Simulation summary

formula; space group; case; functional; remark; average electron effective mass [m0]
LiLuS2; R-3m; -; TM; -; 0.42
Sc2GaAl2N5; I-4m2, #119; -; v2-sregTM; -; 0.81
CuInW2S8; C2/c, #15; -; DFT-r2SCAN; -; 0.48
defect chalcopyrite HgGa2Se4; I-4; +3% uniaxial strain along [001], other dimensions held; AM05; -; 0.11
LiCuZnHfS4; P222, #16; uniaxially strained by +1% along [010]; DFT-r2SCAN; -; 0.53
C2H4S2; Pna21, #33; -; r2SCAN+D4; -; 2.42
Ca3Y3As2PS3; Cm, #8; -; r2SCAN+D3(BJ); doubtful; 0.30
C29H23OP; Cc, #9; P = 2 GPa; rVV10; doubtful; 4.53
C6FI2N3O6; C2, #5; -; r2SCAN+D3(BJ); doubtful: two programs disagree under rVV10; 3.34
Sr2AgAuO4; C2/m, #12; -; DFT-HSE06; -; 1.02
MgBe2Zn3Te6; P3m1; -; PBEsol+D3(BJ); -; 0.13
B-tantalum pentoxide; -; uniaxially strained by -3% along [100]; DFT-HSE06; -; 1.36
ullmannite-type IrBiSe; -; uniaxially strained by +0.8% along [111]; DFT-PBEsol; -; 0.33
CsZnP; P-6m2, #187; uniaxially strained by -1.6% along [1-100]; DFT-HSE06; -; 0.22
sulfur trioxide (SO3); P21/c, #14; sheared by +4.5% between the [001] and [010] axes; optB88-vdW; -; 1.35
W3MoO12; Cm, #8; -; DFT-r2SCAN; doubtful; 0.42